Computed values

With PBEsol (partly with r²SCAN force constants) + T-matrix and Boltzmann transport, we obtain for the $\mathrm{Ru_{B}}$ defect in c-boron monophosphide (defect charge +1, concentration 1e20 cm⁻³, carrier-phonon scattering not included) (remark: the same calculation in r2SCAN missed its lab check on dopants that give free carriers; from a small supercell, whose images affect the defect strongly) a relative decrease in lattice thermal conductivity κ$_L$ at 300 K of 70 % and a thermal resistivity increment ΔW (300 K) of 4.6 m K/kW.
Calculations on the reaction MoCp2* + O* → Mo(Cp)* + cyclo[CH(O)CHCHCHCH]* on Mo(110) with r²SCAN+rVV10//rev-vdW-DF2 (remark: the same calculation in rev-vdW-DF2 missed its lab check; only an estimate, as no saddle converged) yield a barrier height from the separately adsorbed reactants of 2.18 eV.